- A15 V3Sn (Pm-3n), Ag substituting for V, 1 in 24: AM05 DOS near EF (about ±0.4 eV) 1.146 states/eV per atom
- Al₂Pd₉Ti (P4/mmm, no. 123), silver atom occupying a palladium lattice site (site 3 of 4), 1-in-36 replacement: HSE DOS near EF (about ±0.4 eV) 0.389 states/eV per atom
- iridium oxide (IrO₂) (P4₂/mnm, no. 136), vanadium atom occupying an iridium lattice site, 1-in-8 replacement: GGA-PBEsol DOS near EF (about ±0.4 eV) 0.454 states/eV per atom, spin polarization around the Fermi energy 10.67 %, largest on-site spin moment 0.679 μB
- GaIn₂AlP₃Sb (Pm, no. 6): DD-r2SCANH calculated energy band gap 1.31 eV
- PtSTe (C2/m), neutral O interstitial, 36-atom cell: rVV10 DOS near EF (about ±0.4 eV) 0.279 states/eV per atom
- Al₂GaInCu₄S₈ (Amm2, no. 38): revM06 calculated energy band gap 3.78 eV
- InRu₃Zr₂ (P4/mmm, no. 123), gold atom occupying a ruthenium lattice site (next to 6 Ru and 8 Zr), 1-in-12 replacement: optB88-vdW DOS near EF (about ±0.4 eV) 0.369 states/eV per atom
- ZrHfSbAs (P3̄m1, no. 164), zinc atom occupying an arsenic lattice site (next to 6 Zr), 1-in-8 replacement: r²SCAN DOS near EF (about ±0.4 eV) 0.396 states/eV per atom